Mn diffusion along the Σ9 (221)[1-10] STGB in fcc Cu by r2SCAN (remark: this method missed its lab check) → energy of the substitutional Mn above the most stable state of Mn there 0.00 eV, energy of the pair of substitutional Mn and a vacancy on Cu sites above the most stable state of Mn there 0.25 eV, energy of the Mn interstitial or interstitialcy above the most stable state of Mn there 0.89 eV